DFT results

Ag₂SrTe₂ in I4/mmm, neutral Te-site vacancy, supercell size: 25 atoms
functional: r²SCAN
average outward movement of the atoms coordinating the defect site: -0.312 Å
maximum atomic displacement in the host lattice: 0.805 Å

Al3PSb2 in P3m1, neutral Al vacancy (site 3 of 6), 36-atom cell
functional: r²SCAN
average outward movement of the atoms coordinating the defect site: -0.229 Å
maximum atomic displacement in the host lattice: 0.331 Å

Al₄NiCo₃ in P4/mmm, neutral Ni-site vacancy, supercell size: 32 atoms
functional: r²SCAN
remark: doubtful
average outward movement of the atoms coordinating the defect site: -0.074 Å
maximum atomic displacement in the host lattice: 0.074 Å

MoVF₆ in R3̄, neutral Mo-site vacancy, supercell size: 32 atoms
functional: HSE
average outward movement of the atoms coordinating the defect site: 0.179 Å
maximum atomic displacement in the host lattice: 0.221 Å

MoTiW₂Te₈ in P6̄m2, neutral W-site vacancy, supercell size: 36 atoms
functional: r2SCAN+rVV10
average outward movement of the atoms coordinating the defect site: -0.034 Å
maximum atomic displacement in the host lattice: 0.041 Å

ScYLa₂O₆ in Pm, neutral O-site vacancy (site 3 of 6), supercell size: 30 atoms
functional: r²SCAN
average outward movement of the atoms coordinating the defect site: 0.054 Å
maximum atomic displacement in the host lattice: 0.069 Å

SnNi₆Y₁₂ in Im3̄, neutral Sn-on-Ni antisite, supercell size: 38 atoms
functional: r²SCAN
average outward movement of the atoms coordinating the defect site: 0.165 Å
maximum atomic displacement in the host lattice: 0.359 Å

NiFe₅Hf₆ in Immm, neutral Fe-site vacancy (site 2 of 3), supercell size: 24 atoms
functional: r²SCAN
average outward movement of the atoms coordinating the defect site: -0.045 Å
maximum atomic displacement in the host lattice: 0.056 Å

TiW₂HfO₈ in Imm2, neutral O-site vacancy (site 1 of 4), supercell size: 36 atoms
functional: r²SCAN
average outward movement of the atoms coordinating the defect site: 0.000 Å
maximum atomic displacement in the host lattice: 0.103 Å

AlZr₄Ge₇ in C2, neutral Ge-site vacancy (site 3 of 5), supercell size: 48 atoms
functional: r²SCAN
average outward movement of the atoms coordinating the defect site: -0.015 Å
maximum atomic displacement in the host lattice: 0.097 Å

TiSnF₆ in C2/c, neutral Sn-on-Ti antisite, supercell size: 48 atoms
functional: r²SCAN
average outward movement of the atoms coordinating the defect site: 0.103 Å
maximum atomic displacement in the host lattice: 0.206 Å

AlGa₃P₄ in P1̄, neutral Al-site vacancy, supercell size: 32 atoms
functional: r²SCAN
average outward movement of the atoms coordinating the defect site: 0.028 Å
maximum atomic displacement in the host lattice: 0.510 Å

NaLiH2S2 in C2, neutral Na-on-Li antisite, 24-atom cell
functional: HSE
average outward movement of the atoms coordinating the defect site: 0.149 Å
maximum atomic displacement in the host lattice: 0.206 Å

WNb₂CN₂ in P6̄m2, neutral Nb-site vacancy, supercell size: 24 atoms
functional: r²SCAN
average outward movement of the atoms coordinating the defect site: 0.073 Å
maximum atomic displacement in the host lattice: 0.229 Å

Al₆Ga₂Sr in P4/mmm, neutral Al-on-Ga antisite, supercell size: 36 atoms
functional: r²SCAN
average outward movement of the atoms coordinating the defect site: 0.007 Å
maximum atomic displacement in the host lattice: 0.023 Å

SnSi₆C₂Ge₅ in P1, neutral C-site vacancy (next to 3 Si and 1 Sn), supercell size: 28 atoms
functional: r²SCAN
average outward movement of the atoms coordinating the defect site: -0.123 Å
maximum atomic displacement in the host lattice: 1.388 Å